{"compound": "Si dangling bond (backed by three N) with the Si replaced by Sb, near the interface of Si₃N₄ on the polar faces of GaN", "system": "interface 2 between GaN (N face, (0001̄)) and amorphous Si₃N₄, 5.1 Å into the Si₃N₄", "method": "HISS", "remark": "one site in one model; not checked against measurements", "passivation reaction energy (negative if exothermic) exchanging atoms with rhombohedral Sb and Si (Fermi level at mid-gap of GaN) [eV]": 1.69}